Calculated properties

When Sb substituting for S (site 1 of 4) in Mg2Pb5S7 (C2/m) (1 in 21) is calculated with TASK (remark: doubtful: the moment doesn't fit the electron count, so bands are partly filled on this k-mesh), the total spin moment ms of the cell is 0.798 Bohr magnetons and the maximum local spin moment is 0.133 Bohr magnetons.

When the tetragonal Nb5Ru3(110) surface (P4/mmm) (11.2 Å thick film) is calculated with r2SCAN meta-GGA, the E_surf is 2.26 J/m2.

We ran HSE06 hybrid DFT on the hexagonal Ca3RhGa3Ge2(10-10) surface (P-62m) (11.9 Å thick film) and found that its N(E) within ~0.2 eV of EF is 0.449 states/eV per atom.

When orthorhombic ordered WSe1.5Te0.5 (Pmm2) is calculated with rVV10, the calculated widest gap in the density of states around EF is 0.868 eV and the calculated occupied-unoccupied gap is 0.868 eV.

We ran vdW-DF-cx on perovskite potassium vanadium trifluoride (Pm-3m) (remark: not the ground state) and found that its calculated widest gap in the density of states around EF is 0.641 eV and its calculated occupied-unoccupied gap is 0.641 eV.

When neutral Mo(S) (site 3 of 6) in trigonal TaMoS3Se (P3m1) (36-site supercell) is calculated with r2SCAN+rVV10, the N(E) within ~0.4 eV of EF is 0.370 states/eV per atom.

We ran PET-OMAD-S (machine-learned potential) on orthorhombic PdPt3Cu2Al2 (Fmm2) and found that its ΔEf is -0.67 eV atom⁻¹.

We ran r2SCAN+SOC on orthorhombic Y5Rh2Pd (Fmmm) and found that its N(E) within ~0.4 eV of EF is 0.804 states/eV per atom.

We ran DFT (PBEsol) on orthorhombic MnGa3 (Fmmm) and found that its magnetization M is 0.49 Bohr magnetons per atom.

We ran PET-MAD-S 1.6 (machine-learned potential) on orthorhombic RbInPo (Cmcm) and found that its G_Hill is 10.31 GPa, its Hill Young's modulus EH is 26.01 GPa, its ν_VRH is 0.261, its polycrystalline P-wave velocity is 2.421 km s⁻¹, its transverse wave speed cT in a polycrystalline solid is 1.376 km s⁻¹ and its elastic Debye temperature θD is 131.4 K.

Experiment gives SrTiO3 (phase not stated) an electron mass of 5.1 m_e (7.5e+19 carriers per cm³, 4.2 K, density-of-states, all ellipsoids, n-type hydrogen-reduced, magnetic susceptibility). We ran r2SCAN meta-GGA on rhombohedral STO (R3m) and found that its conduction-band effective mass is 0.71 mₑ.

When As(S) (3-fold site) in stibnite antimony sulfide (on 1 of 24 sublattice sites) is calculated with rVV10, the ΔE_sub is 1.72 eV.

We ran r2SCAN+rVV10 on the tetragonal Al3AsSb2(100) surface (I-4m2) (10.6 Å thick film) and found that its E_surf is 0.80 J/m2.

We ran EAM (force field) on monoclinic Pd3Au8 (C2/m) and found that its bulk modulus is 173 GPa.

When rhombohedral Ca2Rh3Pt (R-3m) is calculated with DFT-LDA, the N(E) within ~0.4 eV of EF is 0.890 states/eV per atom.

We ran TM on a neutral C interstitial in BaIr2B2 (I4/mmm) (25-atom cell, from the pure elements) (remark: doubtful: it includes the strain energy of another functional's geometry) and found that its energy of formation is 0.38 eV.